Simulation summary

Formula; System; Method; Remark; Result
the reaction CH3C(N)NCH2O* → CH3C(N)NCH2* + O* on Cu(111); -; harmonic transition-state theory on optB88-vdW//rev-vdW-DF2; the same calculation in rev-vdW-DF2 missed its lab check on barriers; "log10 of the forward rate constant in s⁻¹ (200 °C) 6.8; log10 of the forward rate constant in s⁻¹ (300 °C) 7.9; log10 of the forward rate constant in s⁻¹ (400 °C) 8.6; log10 of the backward rate constant in s⁻¹ (300 °C, per site at unit coverages) 11.4"
the reaction CH3CH2I* → CH3CHI* + H* on Ir(111) precovered with 7.8 Cl per nm²; 1.03 nm² cell; harmonic transition-state theory on rev-vdW-DF2; "this method missed its lab check on clean surfaces' barriers; the barrier may be too high, as the path starts above the reactants' lowest state; the layer rearranges into a higher form than its reference, and a lower one may exist; the search may have missed a lower arrangement of the layer"; "log10 of the forward rate constant in s⁻¹ (200 °C) -2.5; log10 of the forward rate constant in s⁻¹ (300 °C) 0.1; log10 of the forward rate constant in s⁻¹ (400 °C) 1.9; log10 of the backward rate constant in s⁻¹ (300 °C, per site at unit coverages) 6.7; log10 of the reaction probability per collision from the gas (300 °C, if the layer doesn't block it) -13.2"
reaction Co(iPr-amd)2* → Co(CH3CH(CH2)NC(CH3)NCH(CH3)CH3)(iPr-amd)* + H* on Co/Si-terminated CoSi(100) precovered with 14.1 Si per nm²; 1.56 nm² cell, iPr-amd: N,N'-diisopropylacetamidinate; harmonic transition-state theory on optB88-vdW//rev-vdW-DF2; "the same calculation in rev-vdW-DF2 missed its lab check on clean surfaces' barriers; the surface itself rearranges; DFT didn't follow the whole path; may be too fast, as any rise to the separated fragments isn't counted"; "log10 of the forward rate constant in s⁻¹ (200 °C) -8.2; log10 of the forward rate constant in s⁻¹ (300 °C) -4.5; log10 of the forward rate constant in s⁻¹ (400 °C) -1.9; log10 of the reaction probability per collision from the gas (300 °C) -2.9"
splitting of surface-bound WOF₄ into adsorbed WF₄ and one oxygen adatom on the silicon-terminated (112) face of tetragonal WSi₂ precovered with 7.2 hydrogen atoms per square nanometer; simulation cell of 1.24 nm² in the surface plane; harmonic transition-state theory on r2SCAN+rVV10//rev-vdW-DF2; "the same calculation in rev-vdW-DF2 missed its lab check on clean surfaces' barriers; DFT didn't follow the whole path; may be too fast, as any rise to the separated fragments isn't counted"; "log10 of the forward rate constant in s⁻¹ (200 °C) 0.5; log10 of the forward rate constant in s⁻¹ (300 °C) 2.4; log10 of the forward rate constant in s⁻¹ (400 °C) 3.7; log10 of the reaction probability per collision from the gas (300 °C, if the layer doesn't block it) -9.2"
fragmentation of BH₂OCH(CH₂N(CH₃)₂)(CH₃) adsorbed on Ni(111) into the surface species BH₂ and 1-(dimethylamino)propan-2-olate; dmap: 1-dimethylamino-2-propoxide; harmonic transition-state theory on rev-vdW-DF2; "this method missed its lab check on barriers; a lower, chelated state may have been missed"; "log10 of the forward rate constant in s⁻¹ (200 °C) 1.3; log10 of the forward rate constant in s⁻¹ (300 °C) 3.4; log10 of the forward rate constant in s⁻¹ (400 °C) 4.8"
reaction Ru(EtCp)2* → Ru(EtCp)* + (EtCp)* on Al-terminated RuAl(100) precovered with 1.9 CH3CH(CH2)CH3 per nm²; simulation cell of 1.61 nm² in the surface plane; harmonic transition-state theory on optB88-vdW//rev-vdW-DF2; "the same calculation in rev-vdW-DF2 missed its lab check on clean surfaces' barriers; the path may rise further; only an estimate, as no saddle converged; may be too fast, as any rise to the separated fragments isn't counted"; "log10 of the forward rate constant in s⁻¹ (200 °C) -13.6; log10 of the forward rate constant in s⁻¹ (300 °C) -9.1; log10 of the forward rate constant in s⁻¹ (400 °C) -6.0; log10 of the reaction probability per collision from the gas (300 °C, if the layer doesn't block it) -14.7"
the reaction Ni(EtCp)* → Ni(cyclo[C(CHCH3)CHCHCHCH])* + H* on Al-terminated NiAl(100); -; harmonic transition-state theory on RPBE//rev-vdW-DF2; -; "log10 of the forward rate constant in s⁻¹ (200 °C) 1.6; log10 of the forward rate constant in s⁻¹ (300 °C) 3.4; log10 of the forward rate constant in s⁻¹ (400 °C) 4.7; log10 of the backward rate constant in s⁻¹ (300 °C, per site at unit coverages) 4.4"
the reaction Ru(C2H5)Cp(CO)2* → RuCp(CO)2* + C2H5* on Ru(10-15) precovered with 1.8 (Cp) per nm²; 1.69 nm² cell; harmonic transition-state theory on optB88-vdW//rev-vdW-DF2; "the same calculation in rev-vdW-DF2 missed its lab check on clean surfaces' barriers; the barrier may be far too high, as the path may not begin at the reactant's lowest pose; may be too fast, as any rise to the separated fragments isn't counted"; "log10 of the forward rate constant in s⁻¹ (200 °C) 1.9; log10 of the forward rate constant in s⁻¹ (300 °C) 3.8; log10 of the forward rate constant in s⁻¹ (400 °C) 5.2; log10 of the reaction probability per collision from the gas (300 °C, if the layer doesn't block it) 0.0"
the reaction MoO(acac)* → Mo(acac)* + O* on Mo(110); acac: acetylacetonate; harmonic transition-state theory on r2SCAN+rVV10//rev-vdW-DF2; the same calculation in rev-vdW-DF2 missed its lab check on barriers; "log10 of the forward rate constant in s⁻¹ (200 °C) 2.4; log10 of the forward rate constant in s⁻¹ (300 °C) 4.4; log10 of the forward rate constant in s⁻¹ (400 °C) 5.7; log10 of the backward rate constant in s⁻¹ (300 °C, per site at unit coverages) 6.8"
surface reaction TaF₅_ad → TaF₄_ad + F_ad on Si-terminated TaSi₂(10-12) in the presence of 6.5 coadsorbed I per nm²; simulation cell of 1.53 nm² in the surface plane; harmonic transition-state theory on r2SCAN+rVV10//rev-vdW-DF2; "the same calculation in rev-vdW-DF2 missed its lab check on clean surfaces' barriers; the surface itself rearranges; an adsorbed state may be short-lived; the search may have missed a lower arrangement of the layer; may be too fast, as any rise to the separated fragments isn't counted"; "log10 of the forward rate constant in s⁻¹ (200 °C) -5.4; log10 of the forward rate constant in s⁻¹ (300 °C) -2.4; log10 of the forward rate constant in s⁻¹ (400 °C) -0.3"
dissociation of adsorbed CH₂OH into adsorbed HCHO and H on the Si/Ti-terminated Ti₅Si₃(0001) surface; -; harmonic transition-state theory on r2SCAN+rVV10//rev-vdW-DF2; "the same calculation in rev-vdW-DF2 missed its lab check on barriers; run without spin, with rev-vdW-DF2's change with spin added; the program warned about an electronic state"; "log10 of the forward rate constant in s⁻¹ (200 °C) 7.7; log10 of the forward rate constant in s⁻¹ (300 °C) 8.6; log10 of the forward rate constant in s⁻¹ (400 °C) 9.3; log10 of the backward rate constant in s⁻¹ (300 °C, per site at unit coverages) -8.9"
dissociation of adsorbed CNH₂ into adsorbed CNH and H on the Co/Si-terminated CoSi₂(110) surface; -; harmonic transition-state theory on rev-vdW-DF2; this method missed its lab check on barriers; "log10 of the forward rate constant in s⁻¹ (200 °C) 3.8; log10 of the forward rate constant in s⁻¹ (300 °C) 5.4; log10 of the forward rate constant in s⁻¹ (400 °C) 6.5; log10 of the backward rate constant in s⁻¹ (300 °C, per site at unit coverages) 4.7"
reaction Hdmap* → dmap* + H* on Al/Cu-terminated η2-CuAl(001) (axes b < c < a); Hdmap: 1-dimethylamino-2-propanol, dmap: 1-dimethylamino-2-propoxide; harmonic transition-state theory on optB88-vdW//rev-vdW-DF2; the same calculation in rev-vdW-DF2 missed its lab check on barriers; "log10 of the forward rate constant in s⁻¹ (200 °C) 12.0; log10 of the forward rate constant in s⁻¹ (300 °C) 12.1; log10 of the forward rate constant in s⁻¹ (400 °C) 12.2; log10 of the backward rate constant in s⁻¹ (300 °C, per site at unit coverages) 0.1; log10 of the reaction probability per collision from the gas (300 °C) 0.0"
SiCl₄* → SiCl₃* + Cl* over Si-terminated NbSi₂(10-12) in the presence of 6.5 CH₃ per nm²; simulation cell of 1.53 nm² in the surface plane; harmonic transition-state theory on r2SCAN+rVV10//rev-vdW-DF2; "the same calculation in rev-vdW-DF2 missed its lab check on clean surfaces' barriers; the surface itself rearranges; the barrier may be too high, as the path starts above the reactants' lowest state; may include a further rebuilding of the surface; the barrier may be too low, as DFT didn't follow the whole path; may be too fast, as any rise to the separated fragments isn't counted"; "log10 of the forward rate constant in s⁻¹ (200 °C) -4.4; log10 of the forward rate constant in s⁻¹ (300 °C) -1.2; log10 of the forward rate constant in s⁻¹ (400 °C) 0.9"
elementary step BHF₂* + * → BF₂* + H* on Pt(111); -; harmonic transition-state theory on rev-vdW-DF2; "this method missed its lab check on barriers; no saddle was found on the path"; "log10 of the forward rate constant in s⁻¹ (200 °C) 13.0; log10 of the forward rate constant in s⁻¹ (300 °C) 13.1; log10 of the forward rate constant in s⁻¹ (400 °C) 13.1; log10 of the backward rate constant in s⁻¹ (300 °C, per site at unit coverages) 2.9; log10 of the reaction probability per collision from the gas (300 °C) -0.8"
reaction Rh(C2H4)2(acac)* → Rh(C2H4)(acac)* + C2H4* on Rh(111) precovered with 1.3 acac per nm²; 1.57 nm² cell, acac: acetylacetonate; harmonic transition-state theory on rev-vdW-DF2; "this method missed its lab check on clean surfaces' barriers; DFT didn't follow the whole path; may be too fast, as any rise to the separated fragments isn't counted"; "log10 of the forward rate constant in s⁻¹ (200 °C) 7.9; log10 of the forward rate constant in s⁻¹ (300 °C) 8.9; log10 of the forward rate constant in s⁻¹ (400 °C) 9.5; log10 of the reaction probability per collision from the gas (300 °C, if the layer doesn't block it) 0.0"
decomposition of SiClOC(CH₃)(CHC(CH₃)(O))* into SiOC(CH₃)(CHC(CH₃)(O))* and Cl* on the Sc/Si termination of ScSi(010) (c < a < b axis convention); -; harmonic transition-state theory on optB88-vdW//rev-vdW-DF2; the same calculation in rev-vdW-DF2 missed its lab check on barriers; "log10 of the forward rate constant in s⁻¹ (200 °C) 12.8; log10 of the forward rate constant in s⁻¹ (300 °C) 12.8; log10 of the forward rate constant in s⁻¹ (400 °C) 12.8; log10 of the backward rate constant in s⁻¹ (300 °C, per site at unit coverages) 4.9"
reaction WCp2* + O* → W(Cp)* + cyclo[CH(O)CHCHCHCH]* on W(110); -; harmonic transition-state theory on r2SCAN+rVV10//rev-vdW-DF2; "the same calculation in rev-vdW-DF2 missed its lab check on barriers; an adsorbate's ring lies on the surface, and has nearly left its metal; the saddle is only one stage's, and another may be higher; DFT didn't follow the whole path"; "log10 of the forward rate constant in s⁻¹ (200 °C, per site at unit coverages) -14.6; log10 of the forward rate constant in s⁻¹ (300 °C, per site at unit coverages) -9.9; log10 of the forward rate constant in s⁻¹ (400 °C, per site at unit coverages) -6.5"
reaction Ni(CH2CHCH2)(Cp)* + H* → Ni(Cp)* + CH3CHCH2* on Ni/Si-terminated NiSi(010) (axes b < a < c); -; harmonic transition-state theory on rev-vdW-DF2; "this method missed its lab check on barriers; a lower path, on which other bonds change too, may exist; the barrier may be far too high, as the path may not begin at the reactant's lowest pose; only an estimate, as no saddle converged"; "log10 of the forward rate constant in s⁻¹ (200 °C, per site at unit coverages) 1.4; log10 of the forward rate constant in s⁻¹ (300 °C, per site at unit coverages) 3.5; log10 of the forward rate constant in s⁻¹ (400 °C, per site at unit coverages) 5.0; log10 of the backward rate constant in s⁻¹ (300 °C, per site at unit coverages) -10.8"
the reaction Ni(CO)4* → Ni(CO)3* + CO* on Si-terminated NiSi2(111) precovered with 15.6 Ni per nm²; 1.15 nm² cell; harmonic transition-state theory on optB88-vdW//rev-vdW-DF2; "the same calculation in rev-vdW-DF2 missed its lab check on clean surfaces' barriers; an adsorbed state may be short-lived; it may split as it lands; the saddle is mainly another motion than the bond's breaking"; "log10 of the forward rate constant in s⁻¹ (200 °C) 11.4; log10 of the forward rate constant in s⁻¹ (300 °C) 11.6; log10 of the forward rate constant in s⁻¹ (400 °C) 11.7"
reaction Al(CH3)2Cl* → Al(CH3)2* + Cl* on Al-terminated θ-CuAl2(001) precovered with 1.1 iPr-amd per nm²; 1.83 nm² cell, iPr-amd: N,N'-diisopropylacetamidinate; harmonic transition-state theory on RPBE//rev-vdW-DF2; may be too fast, as any rise to the separated fragments isn't counted; "log10 of the forward rate constant in s⁻¹ (200 °C) 10.5; log10 of the forward rate constant in s⁻¹ (300 °C) 10.9; log10 of the forward rate constant in s⁻¹ (400 °C) 11.2; log10 of the reaction probability per collision from the gas (300 °C, if the layer doesn't block it) -5.6"
reaction Hf(CH3O)(MeCp)2(CH3)* → Hf(cyclo[C(CH2)CHCHCHCH])(CH3O)(MeCp)(CH3)* + H* on Hf/N-terminated HfN(100); -; harmonic transition-state theory on RPBE//rev-vdW-DF2; the reactant is unbound in this method, so this means little; "log10 of the forward rate constant in s⁻¹ (200 °C) -1.7; log10 of the forward rate constant in s⁻¹ (300 °C) 0.7; log10 of the forward rate constant in s⁻¹ (400 °C) 2.3"
dissociation of adsorbed NH₃ into NH₂* and H* on Al-terminated Ni₂Al₃(10-11); -; harmonic transition-state theory on rev-vdW-DF2; this method missed its lab check on barriers; "log10 of the forward rate constant in s⁻¹ (200 °C) 5.5; log10 of the forward rate constant in s⁻¹ (300 °C) 6.7; log10 of the forward rate constant in s⁻¹ (400 °C) 7.5; log10 of the backward rate constant in s⁻¹ (300 °C, per site at unit coverages) -1.7; log10 of the reaction probability per collision from the gas (300 °C) -0.1"
elementary step SiCl₄* → SiCl₃* + Cl* on the F-precovered (5.1 per nm²) Si-terminated IrSi(011) surface, axes b < a < c; simulation cell of 1.57 nm² in the surface plane; harmonic transition-state theory on optB88-vdW//rev-vdW-DF2; "the same calculation in rev-vdW-DF2 missed its lab check on clean surfaces' barriers; the barrier may be too high, as the path starts above the reactants' lowest state; the surface itself rearranges; the layer rearranges into a higher form than its reference, and a lower one may exist; may be too fast, as any rise to the separated fragments isn't counted"; "log10 of the forward rate constant in s⁻¹ (200 °C) -8.6; log10 of the forward rate constant in s⁻¹ (300 °C) -5.0; log10 of the forward rate constant in s⁻¹ (400 °C) -2.5; log10 of the reaction probability per collision from the gas (300 °C, if the layer doesn't block it) -15.8"